{"compound": "Au3Cu", "space_group": "Pmmn", "method": "TASK", "N(E) within ~0.2 eV of EF [states/eV per atom]": 0.272}
{"compound": "BiMnSe3", "space_group": "P21/m", "system": "(010) surface, 3.6 Å film", "method": "GGA-PBEsol", "remark": "doubtful", "N(E) within ~0.2 eV of EF [states/eV per atom]": 0.428, "spin polarisation of the electronic states near the Fermi level [%]": 15.99}
{"compound": "Ru2Ir3Zn", "space_group": "P4/mmm", "method": "vdW-DF-cx", "N(E) within ~0.2 eV of EF [states/eV per atom]": 0.729}
{"compound": "MgIrGe", "space_group": "P4/nmm", "method": "GGA-PBEsol", "N(E) within ~0.2 eV of EF [states/eV per atom]": 0.406}
{"compound": "CoCr2Se4", "space_group": "C2/m", "system": "(1 1 0) face, 6.8 Å thick", "method": "r2SCAN+rVV10", "N(E) within ~0.2 eV of EF [states/eV per atom]": 0.273, "spin polarisation of the electronic states near the Fermi level [%]": 88.73, "max. atomic spin moment ms [Bohr magnetons]": 3.147}
{"compound": "CaNbIr2Al", "space_group": "I-4m2", "system": "(1 0 0) face, 8.3 Å thick", "method": "SG4", "N(E) within ~0.2 eV of EF [states/eV per atom]": 0.783}
{"compound": "Ba3MgAg2", "space_group": "P4/mmm", "system": "(110) surface, 11.4 Å film", "method": "r²SCAN", "N(E) within ~0.2 eV of EF [states/eV per atom]": 1.102}
{"compound": "MoAl", "space_group": "Fd-3m", "method": "DFT-LDA", "N(E) within ~0.2 eV of EF [states/eV per atom]": 0.289}
{"compound": "ScAgZnAl", "space_group": "F-43m", "method": "DFT-LDA", "N(E) within ~0.2 eV of EF [states/eV per atom]": 0.306, "avg. Fermi velocity vF [10⁵ m/s]": 7.880}
{"compound": "Y5Cu4Al", "space_group": "P4/mmm", "system": "(1 1 0) face, 9.7 Å thick", "method": "DFT-LDA", "N(E) within ~0.2 eV of EF [states/eV per atom]": 0.874}
{"compound": "Sc2AgGa", "space_group": "P4/mmm", "system": "(1 1 0) face, 7.0 Å thick", "method": "r2SCAN+SOC", "N(E) within ~0.2 eV of EF [states/eV per atom]": 0.976}
{"compound": "ScZr4Ru5", "space_group": "P4/mmm", "method": "r²SCAN", "N(E) within ~0.2 eV of EF [states/eV per atom]": 0.268}
{"compound": "La6C2N", "space_group": "C2/m", "method": "GGA-PBEsol", "N(E) within ~0.2 eV of EF [states/eV per atom]": 0.817, "G_VRH [GPa]": 10.35, "Hill Young's modulus EH [GPa]": 28.56, "isotropic Poisson ratio (VRH)": 0.381, "longitudinal sound velocity vl (polycrystalline) [km/s]": 2.949, "transverse sound velocity vt of the polycrystalline aggregate [km/s]": 1.295}
{"compound": "HfTa2Nb2", "space_group": "R-3m", "method": "r²SCAN", "N(E) within ~0.2 eV of EF [states/eV per atom]": 1.304}
{"compound": "ScCoGe", "space_group": "P-62m", "system": "(10-10) face, 11.0 Å thick", "method": "HSE12s", "N(E) within ~0.2 eV of EF [states/eV per atom]": 0.381}
{"compound": "ScNbGe", "space_group": "P4/nmm", "system": "(001) surface, 7.4 Å film", "method": "AM05", "N(E) within ~0.2 eV of EF [states/eV per atom]": 0.897}
{"compound": "Y2SnN", "space_group": "R-3m", "system": "(11-20) surface, 3.5 Å film", "method": "mBEEF", "N(E) within ~0.2 eV of EF [states/eV per atom]": 0.472}
{"compound": "LiZrSe2", "system": "(11-20)-oriented film, ~11 Å thick, outermost Se replaced by S", "method": "vdW-DF-C09", "N(E) within ~0.2 eV of EF [states/eV per atom]": 0.375}
{"compound": "CoNi", "space_group": "R-3m", "system": "(0001) face, 8.0 Å thick", "method": "r²SCAN", "N(E) within ~0.2 eV of EF [states/eV per atom]": 1.042, "spin polarisation of the electronic states near the Fermi level [%]": -73.87, "max. atomic spin moment ms [Bohr magnetons]": 1.912}
{"compound": "Ag3Cu", "space_group": "R-3m", "method": "GGA-PBEsol", "N(E) within ~0.2 eV of EF [states/eV per atom]": 0.273}
{"compound": "Mg4Pt2GaGe", "system": "(11-20) film, about 11 Å thick (on the ordered crystal's own axes)", "method": "vdW-DF3-opt1", "remark": "doubtful", "N(E) within ~0.2 eV of EF [states/eV per atom]": 0.403}
{"compound": "CoAu2CuSn4", "space_group": "P3m1", "system": "(11-20) surface, 6.2 Å film", "method": "HSE", "N(E) within ~0.2 eV of EF [states/eV per atom]": 0.450}
{"compound": "Zr2TiC2", "space_group": "C2/m", "system": "(010) surface, 9.3 Å film", "method": "r²SCAN", "N(E) within ~0.2 eV of EF [states/eV per atom]": 0.402}
{"compound": "IrIn2", "system": "(110)-oriented film, ~9 Å thick, outermost In replaced by Sn", "method": "WC", "remark": "doubtful", "N(E) within ~0.2 eV of EF [states/eV per atom]": 0.561}